First-principles data

According to HSE06, AgAuCdSiS4 (I-4) (remark: doubtful: the cell and its end members may not have kept one structure) has a ΔE_mix vs. I-42m Ag2CdSiS4 and I-42m Au2CdSiS4 of -0.622 meV atom⁻¹.